Calculated properties

BaGa2 [Fd-3m]; hybrid DFT (HSE06); computed E_gap: 0.00 eV
Cd2Zn2SeTe3 [R3m]; DFT (PBEsol); C13: 31.06 GPa; C33: 84.44 GPa; C44: 15.98 GPa; Poisson's ratio (Hill): 0.328; longitudinal wave speed cL in a polycrystal: 3.550 km/s; transverse elastic wave velocity in the polycrystal: 1.797 km/s
Ba-Co-Al compound Ba2CoAl [R3m]; DFT (PBEsol); average volume per atom: 33.6 A^3/atom
Sc-Cd-Sn compound ScCdSn [Cmcm]; DFT (PBEsol); length of lattice vector a: 4.819 angstrom; unit cell dimension b: 8.388 angstrom; length of lattice vector c: 6.447 angstrom; mass density: 7.036 g/cm^3; mean nearest-neighbour distance: 2.931 angstrom; mean nearest-neighbour (NN) distance of cadmium for a coordination number of 3: 2.789 angstrom
BeCu2Br4 (beryllium copper bromide) [I-42m]; PBEsol+D3(BJ); electron effective mass: 0.26 m_0
Ga2Al3P2Bi3 [R3m]; DFT (r2SCAN) (remark: without LO-TO splitting); ω_max(Γ): 354 1/cm
Ti4N3 (titanium nitride) [Cmmm]; DFT (PBEsol); E_form: -1.76 eV atom⁻¹
Ru-Au compound RuAu [Fddd]; hybrid DFT (HSE06); computed E_gap: 0.00 eV
TiNb5Al2C4 [P3m1]; DFT (r2SCAN); E_form: -0.72 eV atom⁻¹
Sr-Cu-Ni-Zn compound SrCuNiZn2 [Cmcm], fixed SrNiAuZn2 cell; MACE-MPA-0 (machine-learned potential); lowest ω_opt(Γ) (< 0 if imaginary): 45.64 1/cm
InHCl2 [R-3m]; HSE06+BSE; electron–hole binding energy of the lowest direct excitonic state: 0.653 eV; excitation energy of the lowest-lying bright excitonic state: 3.647 eV; RI at 589 nm (incl. excitons): 2.112
RbAuC2 (rubidium gold carbide) [P4/mmm], uniaxial strain ∥ [001]: -3%; DFT (r2SCAN); average volume per atom: 25.4 A^3/atom